Simulation summary

Q: What does r2SCAN+rVV10 give for a single Mn adatom at a B step (with a triangular microfacet) of Cu(111) (remark: this method missed its lab check on barriers)?
A: The upper-terrace diffusion barrier (hopping) is 0.028 eV, the ledge diffusion barrier, hopping at the foot of the step is 0.208 eV, the barrier for adatom descent by rolling over the step edge, from the upper-edge site is 0.529 eV, the saddle-point energy for hopping down the step relative to the terrace-diffusion saddle point is 0.520 eV, the interlayer diffusion barrier by the exchange (push-out) mechanism, from the upper step edge is 0.202 eV and the Schwoebel barrier for exchange at the step edge (descent saddle less terrace saddle) is 0.193 eV.

Q: What does r2SCAN+rVV10//rev-vdW-DF2 give for a Me-amd overlayer on the Ru(10-11) surface (1.59 nm² cell, Me-amd: N,N'-dimethylacetamidinate) (remark: not checked against measurements; a forced packing, past saturation)?
A: The coverage-dependent average formation energy per adsorbate, θ = 4.4 nm⁻², relative to CH4, NH3 and H2 in the gas phase is 3.94 eV.

Q: What does HSE06 ΔSCF on r2SCAN+rVV10 geometries give for a Hf atom (bonded to 4 Cl, and to 2 F of the surface) of intact adsorbed HfCl4 on AlN(0001), with three F for every four top Al atoms (coverage 1.00 per nm²) (remark: its lab check passed, but had no case like this; the slab has an unscreened polarization field; the slab's own field lowers the top's lines by roughly 0.55 eV against the substrate's; its calibration, in a metal, may not carry over; a bond of the surface opens; less sure for a transition metal in a compound)?
A: The Hf 4f7/2 binding energy (referenced to the vacuum level of the adsorbate-free surface, calibrated to one measured line) is 24.02 eV.

Q: What does r2SCAN+rVV10//rev-vdW-DF2 give for Si2H6 adsorbed on the Si-terminated (111) face of CoSi2 after preadsorption of 5.4 SiCl species per nm² (1.12 nm² cell) (remark: the same calculation in rev-vdW-DF2 missed its lab check on clean surfaces)?
A: The adsorption energy (negative values indicate binding) is -0.46 eV and the shift in adsorption energy vs. the clean surface (positive if weaker) is -0.13 eV.

Task: estimate the LDA result for perovskite-structured SrTiO3 ((111) film at +2% biaxial strain, space group P1, pseudocubic axes a ≤ b ≤ c) (remark: the same calculation in PBEsol on the r2SCAN+rVV10 structure missed its lab check; functionals give different space groups).
Answer: ε_∞,aa 6.12, ε_∞ (E ∥ b) 6.23 and c-axis electronic dielectric constant 6.19

Q: What does r2SCAN+rVV10 give for the reaction HF(g) → F(surface) + 1/2 H2(g) on TiN(111), with a full layer of O in the places of the next N, after adsorbing 9.7 F per nm² (0.93 nm² cell) (remark: not checked against measurements; a rebuilt layer, which a real surface needn't reach)?
A: The coverage-averaged reaction energy, 0 → this coverage is -0.96 eV.

Task: estimate the ωB97M-V//ωB97X-D3(BJ) result for H loss from SnH3(CF3)⁺ to give SnH2(CF3)⁺ in the gas phase (remark: not checked against measurements).
Answer: dissociation energy at 0 K 1.31 eV

Q: What does HSE06 give for wurtzite-structure Al0.75Sc0.25N with 16.7% of its cation sites occupied by La (stress-free, one quasi-random Al28Sc12La8N48 cell) (remark: the same calculation in r2SCAN+rVV10 missed its lab check)?
A: The high-frequency dielectric constant perpendicular to the c axis is 5.30 and the optical dielectric constant along the c-axis is 5.41.

Task: estimate the ωB97M-V/SMD//B3LYP-D4 result for water attack facilitated by H3PO4(aq) on the SiN_x model cluster Si(NH2)F2-N(SiH3)2 with rupture of the Si–N bond (3 further explicit waters, etchant at 1 mol/L, associative path) (remark: this method missed its lab check).
Answer: electronic complexation energy (reactant complex minus separated reactants) -25.9 kJ/mol, electronic energy of TS1 (Si–O bond formation) relative to the isolated reactants -25.3 kJ/mol, electronic energy of formation of the first intermediate (adduct) from the isolated reactants -58.8 kJ/mol, electronic energy ΔE of the second TS (transfer of H) measured from the separated reactants -58.8 kJ/mol, electronic energy change on forming the second intermediate (an adduct) from the isolated reactants -93.8 kJ/mol and ΔE_el(TS3, Si–O formation) vs. separated reactants -73.6 kJ/mol

Q: What does r2SCAN+rVV10 give for the etch step *HfCl2 + *O + HF(g) + HF(g) → *HfCl2-F + *O-H + HF(g) (HF splitting its H-F bond over HfCl2 and O, with a second HF as the proton's relay) on chlorinated monoclinic HfO2(-111), with 2.3 terminal Cl and 6.9 bridging Cl per nm² (at a site where one Hf atom starts bonded to O at 1.98, O at 2.03, O at 2.06, O at 2.17, O at 2.31, Cl at 2.42, Cl at 2.73 Å, 1.31 nm² cell) (remark: includes the strain of a crowded layer)?
A: The ZPE(TS) − ZPE(adsorbed state) is -0.10 eV, the zero-point contribution to the energy of the transition state above the separated reactants is 0.04 eV, the zero-point correction to the joint adsorption energy of both molecules before they react is 0.14 eV and the zero-point contribution to the reaction energy with reactants and products both at infinite separation is 0.12 eV.

Q: What does transition-state theory on RPBE with r2SCAN+rVV10's prefactor give for a single Mo adatom on two layers of pseudomorphic Ag on W(110) (remark: not checked against measurements; the added element's arrangement is assumed)?
A: The rate constant k_hop(25 °C) per path, easiest direction is 3.1e+08 s⁻¹, the rate constant k_hop(100 °C) per path, easiest direction is 1.8e+09 s⁻¹, the rate constant k_hop(250 °C) per path, easiest direction is 1.4e+10 s⁻¹ and the rate constant k_hop(400 °C) per path, easiest direction is 4.2e+10 s⁻¹.

Q: What does r2SCAN+rVV10 give for a free-standing (110) film of 4 cation layers cut from polar orthorhombic (Pca21) Hf0.5Zr0.5O2 (polar axis c, Hf and Zr in alternate planes, bare) (remark: not checked against measurements)?
A: The out-of-plane distance between metal-ion layers 1 and 2, numbered from each free surface and averaged over the two is 1.216 Å and the out-of-plane distance between metal-ion layers 2 and 3, numbered from each free surface and averaged over the two is 2.384 Å.

Task: estimate the rev-vdW-DF2//r2SCAN+rVV10 result for the reaction NH3(g) + CH3* → NH2* + CH4(g) (exchange with a surface group; the molecule's H atom bonds to the surface group's C atom, and the rest of the molecule stays on the surface) at a surface Ga atom on otherwise H-terminated GaN(0001) with one Si atom substituted at the nearest equivalent top-layer site not bonded to the reaction site (H on three top atoms in four, a neighbouring Ga bears H, 1.05 nm² cell) (remark: not checked against measurements).
Answer: energy of adsorption before reaction, with negative values for bound states -1.72 eV, reaction energy ΔE, separated reactants → separated products -0.64 eV, energy of reaction from isolated reactants to adsorbed products, before any product desorbs -0.52 eV and desorption energy of the gaseous product -0.12 eV

Task: estimate the r2SCAN + T-matrix and Boltzmann transport result for a substitutional iron impurity in diamond (carbon) (neutral, 1e20 defects/cm³, 300 K, relaxation-time approximation) (remark: this method missed its lab check).
Answer: frequency up to which the spectral thermal conductivity integrates to 50% of κ_lat 5.9 THz and cutoff phonon mean free path for 50% accumulation of κ_lat 650 nm

Task: estimate the ωB97M-V//ωB97X-D3(BJ) result for the gas-phase ion-pair formation e⁻ + Ge(iPr)Cl3 → Ge(iPr)Cl2⁺ + Cl⁻ + e⁻ (remark: not checked against measurements).
Answer: 0 K thermochemical threshold energy 7.86 eV

Q: What does r2SCAN give for an O atom (bonded to 2 In, 1 Ga and 1 Zn; 2.80 Å from the defect) at interstitial H (charge -1; as H on metal; nearest metals In at 1.9 Å, In at 1.9 Å, Ga at 2.8 Å, Ga at 2.8 Å and Zn at 3.2 Å) in a-InGaZnO4 (remark: such values missed their lab check; a learned potential made the glass; usually not the lowest form at this charge; includes a lasting rearrangement of the glass)?
A: The ¹⁷O NMR quadrupolar coupling parameter C_Q is -2.27 MHz and the quadrupole asymmetry parameter η is 0.40.